Ti4V9Al11 [Cmmm] by r2SCAN → formation enthalpy -0.28 eV per atom
Zn7Ga6 [R-3m] by r2SCAN → formation enthalpy 0.12 eV per atom
Fe4Ni15Rh [P4/mmm] by r2SCAN → formation enthalpy -0.10 eV per atom
KSbS3 [P21] by r2SCAN+rVV10 → formation enthalpy -0.64 eV per atom
Ba3Sn11 [Immm] by r2SCAN → formation enthalpy -0.33 eV per atom
Y3ZnAl [Cmcm] by r2SCAN → formation enthalpy -0.33 eV per atom
LiAsI4 [C2/c] by r2SCAN+rVV10 → formation enthalpy -0.56 eV per atom
Ac2PuO6 [Pnnm] by r2SCAN → formation enthalpy -3.26 eV per atom